Simulation summary

Within HSE12, HF (Fm-3m, #225) (external pressure of 1.5 GPa) is found to have a calculated band gap Eg of 5.7 eV.